Computed values

Crystal & Space group & Method & Wavenumber of the highest-lying longitudinal polar phonon [1/cm] \\
\hline
monoclinic Ba2Ni(OH)6 & No. 14 & r2SCAN+U and HSE06 & 3738 \\
K3TcO2(CN)4 & P-1 & DFT-r2SCAN & 2174 \\
BiIn2S4 & P4/nnc & r2SCAN and r2SCAN+rVV10 & 345 \\
tetragonal Mn3Ta2O8 & No. 88 & r2SCAN+U and HSE06 & 828 \\
monoclinic La2MgFeO6 & No. 12 & r2SCAN+U and HSE06 & 719 \\
monoclinic CuGa5S8 & No. 5 & DFT-r2SCAN & 409 \\
BiBr3 & C2/m & r2SCAN and r2SCAN+rVV10 & 186 \\
orthorhombic CaAu2SnSe4 & No. 23 & r2SCAN and r2SCAN+rVV10 & 245 \\
BaPr2MnS5 & I4/mcm & r2SCAN and PBEsol+U & 403 \\
pyrite-type MgSe2 & Pa-3 & DFT-r2SCAN & 296 \\
rhombohedral Ni2FeSbO6 & No. 146 & r2SCAN+U and HSE06 & 713 \\
orthorhombic MnFeGaO4 & No. 74 & r2SCAN+U and HSE06 & 649 \\
BaMg2V2O8 & R-3 & DFT-r2SCAN & 966 \\
Pb5S2I6 & C2/m & r2SCAN and r2SCAN+rVV10 & 287 \\
orthorhombic SrLu2O4 & No. 63 & DFT-r2SCAN & 626 \\
orthorhombic Sr2MgBiSb & No. 36 & r2SCAN and r2SCAN+rVV10 & 264 \\